{"compound": "beta-silver gallium oxide", "system": "biaxially strained by -0.5% in the (100) plane", "method": "r2SCAN", "maximum first-shell Ga–neighbour separation r_max [Å]": 1.853, "out-of-plane strain normal to (100) [%]": 0.955}
{"compound": "orthorhombic NiGe3S4", "space_group": "Pmmm, no. 47", "method": "MACE-MPA-0 (machine-learned potential)", "remark": "without LO-TO splitting", "highest-frequency Γ mode without LO–TO splitting [cm⁻¹]": 242}
{"compound": "tetragonal lanthanum cobalt arsenide (LaCoAs)", "space_group": "I41md, no. 109", "method": "r2SCAN", "mean atomic volume [Å^3/atom]": 20.3}
{"compound": "C6BrI2N3O6", "space_group": "C2", "method": "LDA", "remark": "doubtful", "conduction-band effective mass [m₀]": 4.64}
{"compound": "In3Ga4BSb8", "space_group": "P3m1", "system": "-2.4% uniaxial strain along [11-20]", "method": "r2SCAN", "mean atomic volume [Å^3/atom]": 29.5}
{"compound": "trigonal ordered HfS0.2SeTe0.8", "space_group": "P3m1, no. 156", "method": "r²SCAN+D3(BJ)", "mean atomic volume [Å^3/atom]": 26.9}
{"compound": "tetragonal MnGaAl intermetallic", "space_group": "P42/mmc, no. 131", "method": "SevenNet-l3i5 (machine-learned potential)", "remark": "without LO-TO splitting", "highest-frequency Γ mode without LO–TO splitting [cm⁻¹]": 359}
{"compound": "tetragonal cesium beryllium arsenide (CsBe4As3)", "space_group": "P4/mmm, no. 123", "system": "uniaxial strain ∥ [001]: +1.5%", "method": "PBEsol+D3", "conduction-band effective mass [m₀]": 0.35}
{"compound": "monoclinic calcium antimonide (CaSb4)", "space_group": "P21/c, no. 14", "method": "PBEsol", "computed bandgap energy [eV]": 0.18}
{"compound": "rhombohedral SbScO3", "space_group": "R3m, no. 160", "method": "HSE06", "mean atomic volume [Å^3/atom]": 14.9}
{"compound": "rhombohedral calcium palladium gallium germanide (CaPdGaGe)", "space_group": "R3m, no. 160", "method": "PET-MAD-S 1.6 (machine-learned potential)", "mean atomic volume [Å^3/atom]": 20.7}
{"compound": "tetragonal calcium nickel arsenide (CaNi2As2)", "space_group": "P4/nmm, no. 129", "method": "r2SCAN", "a [Å]": 4.122, "lattice parameter c [Å]": 9.539, "theoretical density [g/cm^3]": 6.298, "average nearest-neighbor distance [Å]": 2.521, "d_min(Ni–first shell) [Å]": 2.353, "maximum first-shell Ni–neighbour separation r_max [Å]": 2.408}
{"compound": "tetragonal magnesium nickel boride (MgNi2B2)", "space_group": "I4/mmm, no. 139", "method": "r2SCAN", "incompressibility [GPa]": 195}
{"compound": "rhombohedral strontium bismuth niobium oxide (SrBi2NbO6)", "space_group": "R3, no. 146", "method": "HSE06", "remark": "doubtful: it includes the strain energy of another functional's geometry", "heat of formation [eV/atom]": -1.95}
{"compound": "tetragonal nickel indium gallium nitride (Ni6InGaN)", "space_group": "P4/nmm, no. 129", "method": "r2SCAN", "heat of formation [eV/atom]": -0.19}
{"compound": "monoclinic NaAgGaAlO4", "space_group": "C2, no. 5", "method": "HSE06", "computed bandgap energy [eV]": 2.77}